First-principles data

According to PBEsol, tetragonal LaO2SV (P4/mmm) (under 8 GPa) (remark: doubtful) has a net spin moment of 0.08 μ_B/atom.
According to PBE, hexagonal AgCo3 (P-6m2) has a net spin moment of 1.22 μ_B/atom.
According to PBE, high-temperature tetragonal La2NiO4 has a net spin moment of 0.12 μ_B/atom.
At the PBEsol level, tetragonal Fe2NNi2 (P4/mmm) (under biaxial strain of +1.2% in the (001) plane) shows a net spin moment of 1.25 μ_B/atom.
At the PBEsol0 level, monoclinic Br2Cr (C2/m) (remark: not the ground state) shows a net spin moment of 1.33 μ_B/atom.
At the r²SCAN level, LiTl2FeF6 (Fm-3m) shows a net spin moment of 0.00 μ_B/atom.
At the PBE+U level, tetragonal Ba2CrMnO6 (P4/mmm) shows a net spin moment of 0.50 μ_B/atom.
At the rev-vdW-DF2 level, La2FeAlO6 (Pmmm) shows a net spin moment of 0.20 μ_B/atom.